Formula, Symmetry, Theory, Result
W₂Ti₂S₅Se₃, P3m1, r2SCAN+rVV10, energy of formation -0.99 eV per atom
KUCuS₃, Cmcm, PBEsol, density of states within about 0.4 eV of the Fermi level 0.954 states/eV per atom; spin polarisation near the Fermi level 97.04 %; largest spin moment on one atom 1.771 μB